Simulation summary

According to PBEsol, orthorhombic HfMoO5 (hafnium molybdenum oxide) (Pmc21, orthorhombic) (remark: doubtful) has a directional harmonic mean hole mass ⟨1/m_h*⟩⁻¹ of 2.499 mₑ.